Computed values

Task: estimate the hybrid DFT (HSE06) result for Ta2C (space group P-31m).
Answer: density of states within about 0.2 eV of the Fermi level 0.278 states/eV per atom

Q: What does DFT-PBEsol give for BaPdGe2 (space group R-3m)?
A: The density of states within about 0.2 eV of the Fermi level is 0.358 states/eV per atom, the mean Fermi velocity is 5.685 10⁵ m/s, the shear modulus (Hill average) is 25.40 GPa, the Young's modulus (Hill average) is 67.83 GPa, the elastic constant C11 is 125.0 GPa and the elastic constant C12 is 66.31 GPa.